Computed values

crystal; case; method; r_B–F (bond formed during the reaction) [Å]; Mayer bond order (MBO) of the B–F bond created during the reaction
transition state of the gas-phase ligand metathesis of WOF4 with BCl3 yielding WOClF3 and BCl2F; elementary reaction 2 of 2 in the spin-singlet route; ωB97X-D3(BJ); 1.39; 0.91
entrance-channel complex of the gas-phase InHF2 + BH3 → InH2F + BH2F exchange reaction; spin singlet; ωB97X-D3(BJ); 3.70; 0.00